HSE06 predicts that N substituting for O adjacent to N substituting for O in tetragonal rutile SnO2 (charge +1, spin 1/2, about C1 symmetry, nucleus: Sn with 4 O at 1.96 to 2.08 Å and 2 N at 2.09 to 2.14 Å, 2.09 Å from the atom with the most spin) (remark: this charge is never the stable one; the isotropic part lacks core polarization) has a smallest-magnitude principal value of the ¹¹⁹Sn hyperfine tensor of 307 MHz, an intermediate-magnitude principal value of the ¹¹⁹Sn hyperfine tensor of 347 MHz and an A(¹¹⁹Sn) principal value (largest in magnitude) of 354 MHz.